cobalt osmium arsenide CoOsAs$_{4}$ (C2/m, #12) / DFT (r2SCAN) / electronic DOS at the Fermi energy normalised by its emptier-side mean: 0.17 / emptier-side mean DOS ⟨N(E)⟩: 0.33 per eV per atom
B2 RhSc (Pm$\bar{3}$m, #221) / DFT (r2SCAN) / electronic DOS at the Fermi energy normalised by its emptier-side mean: 0.74 / emptier-side mean DOS ⟨N(E)⟩: 0.37 per eV per atom
W-Ru-Ga compound WRu$_{3}$Ga$_{2}$ (P4/nmm, #129) / DFT (r2SCAN) / electronic DOS at the Fermi energy normalised by its emptier-side mean: 0.54 / emptier-side mean DOS ⟨N(E)⟩: 0.34 per eV per atom
Pd2InTe3 (R-3m) / DFT (r2SCAN) / electronic DOS at the Fermi energy normalised by its emptier-side mean: 0.040 / emptier-side mean DOS ⟨N(E)⟩: 0.45 per eV per atom